YLuO₃/Ba₀.₅Sr₀.₅Hf₀.₂₅Ti₀.₇₅O₃ heterojunction, pseudomorphic on YLuO₃(001) / a dielectric-dependent hybrid+SOC / hole barrier from YLuO₃ into Ba₀.₅Sr₀.₅Hf₀.₂₅Ti₀.₇₅O₃: 0.221 eV / calculated band gap of YLuO₃: 6.36 eV / calculated band gap of Ba₀.₅Sr₀.₅Hf₀.₂₅Ti₀.₇₅O₃: 3.41 eV